First-principles data

PBEsol gives FeAlO3 in R32 (at 2 GPa) a lattice constant a of 4.871 Å, a lattice constant c of 13.27 Å, a density of 4.782 g/cm³, a mean distance to the nearest neighbour of 1.878 Å, a shortest distance from O to its first shell of neighbours of 1.849 Å and a longest distance from O to its first shell of neighbours of 1.995 Å.

PBEsol gives cubic cobalt antimony sulfide in P213, #198 a lattice constant a of 5.754 Å, a density of 7.416 g/cm³, a mean distance to the nearest neighbour of 2.355 Å, a shortest distance from S to its first shell of neighbours of 2.285 Å and a longest distance from S to its first shell of neighbours of 2.524 Å. As measured, CoSbS (P213) has a = 5.844 Å (ullmannite type, high-pressure modification, 298 K) and a density of 7.08 g/cm³ (ullmannite type, 298 K, high-pressure modification, X-ray density).

PBEsol gives Ge2Si3C3Sn2 in R3m a lattice constant a of 3.251 Å, a lattice constant c of 52.67 Å, a density of 5.197 g/cm³ and a mean distance to the nearest neighbour of 2.125 Å.

PBE+U gives EuNi9Si4 in I4/mcm a lattice constant a of 7.827 Å and a lattice constant c of 11.46 Å.